Calculations on the complex formed by Ag incorporated on the Zn sublattice and Si incorporated on the Zn sublattice in B4 ZnO (spin-1/2 center with charge +2 and roughly C1 symmetry) with PBEsol on HSE06 geometries yield a net spin on all the Ag atoms of 0.31 electrons, a net spin on all the O atoms of 0.60 electrons, a net spin on all the Si atoms of 0.00 electrons and a net spin on all the Zn atoms of 0.09 electrons.